| compound | space group | case | method | remark | result |
|---|---|---|---|---|---|
| gas-phase ligand exchange via proton transfer HfI$_{4}$ + (CH$_{3}$)$_{3}$CNH$_{2}$ → Hf((CH$_{3}$)$_{3}$CNH)I3 + HI | - | - | transition-state theory with Eckart tunneling on PW6B95-D3(BJ)//ωB97X-D3(BJ) | the same calculation in ωB97M-V missed its lab check on rates | log₁₀[k$_{∞}$(100 °C)/(cm³ molec⁻¹ s⁻¹)] -22.0; log₁₀[k$_{∞}$(200 °C)/(cm³ molec⁻¹ s⁻¹)] -20.5; log₁₀[k$_{∞}$(300 °C)/(cm³ molec⁻¹ s⁻¹)] -19.5; log₁₀[k$_{∞}$(400 °C)/(cm³ molec⁻¹ s⁻¹)] -18.8 |
| amorphous In-Ga-Zn-O (In:Ga:Zn = 2:1:3) | - | O atom (bonded to 1 In, 1 Ga and 2 Zn; 3.15 Å from the defect) at an O vacancy holding one H (charge -1; as H on metal; the missing O was bonded to 3 In and 1 Zn; nearest metals In at 2.0 Å, Zn at 2.4 Å, In at 2.4 Å, In at 2.5 Å and Zn at 2.9 Å) | LAK on r²SCAN geometries | such values missed their lab check; a learned potential made the glass; metals trap two of the electrons, and in HSE06 such forms are almost never as stable as charge +1; includes a lasting rearrangement of the glass | ¹⁷O quadrupolar coupling constant C_Q 2.44 MHz |
| distorted form of the adsorbate-free c-TaN(100) surface | - | O atom (bonded to C and Si, and to Ta of the surface; O-C 1.44 Å, O-Si 1.70 Å, O-surface Ta 2.23 Å) of intact adsorbed Si(OEt)4, surface coverage 0.65 nm⁻² | r²SCAN ΔSCF on r²SCAN+rVV10 geometries | not checked against measurements; the thin slab distorts; the surface is metastable, as it has a lower form; the slab is probably too thin, so it may be 0.4 eV off; the hole is probably overscreened in this small cell | core-level O 1s binding-energy shift (relative to O bonded to C and Si in gaseous Si(OEt)4, after adding the adsorbate-free surface's work function) -0.30 eV; final-state (screening) part of the O 1s shift (relative to O bonded to C and Si in gaseous Si(OEt)4, after adding the adsorbate-free surface's work function) -2.12 eV |
| α-cristobalite SiO$_{2}$ (101) with a trimethylsiloxy grafting density of 2.4 nm⁻² and a surface OH density of 2.4 nm⁻² | - | C atom (in a molecule with no bond to the surface; bonded to 2 N) of intact adsorbed 1,3-dimethylimidazol-2-ylidene, surface coverage 0.61 nm⁻² | r²SCAN on r²SCAN+rVV10 geometries | one of several forms of this termination | ground-state QTAIM charge of C 0.85 e; QTAIM charge of C in the presence of the core hole, including the hole's charge -0.01 e; number of electrons gained by the adsorbate on core-hole formation from Bader analysis, which overestimates the charge transfer 0.16 |
| antipolar orthorhombic (Pbca) Hf0.5Zr0.5O2 with Sn on 6.25% of the cation sites | - | clamped to the polar phase's (111) plane at +2% biaxial strain, in its own lowest orientation, one quasi-random Hf15Zr15Sn2O64 cell | DFT-LDA | not checked against measurements | ΔE relative to the polar Pca2_1 film -1.9 meV per formula unit |
| HfO$_{2}$ + 6.25 at.% Y + 6.25 at.% Ta (cation basis), orthorhombic Pbca, antipolar | - | Hf$_{28}$Y$_{2}$Ta$_{2}$O$_{64}$ SQS supercell, one configuration, matched to the polar phase's (001) plane at +2% biaxial strain, own lowest-energy orientation | r²SCAN+rVV10 | not checked against measurements | smallest of the three pseudocubic lattice parameters 4.927 Å; middle pseudocubic lattice parameter 5.131 Å; longest pseudocubic lattice constant 5.343 Å |
| bare monoclinic HfO$_{2}$($\bar{1}$11) | - | reaction SiH4 → SiH3* + H* (dissociative adsorption), simulation box cross-sectional area: 1.31 nm2 | r²SCAN+rVV10 | - | length of the newly formed Si–O bond in the product 1.63 Å; length of the newly formed H–Hf bond in the product 1.85 Å |
| Ru | P63/mmc | cleavage through a sheet of Ta on Ru sites in the (0001) plane, 15.79 Ta per nm² or 1 per primitive cell of the plane, neutral cell, cut between atomic planes 2.13 Å apart | r2SCAN meta-GGA | not checked against measurements; may be of another magnetic state | relaxed cleavage energy (sum over both faces) 5.75 J/m² |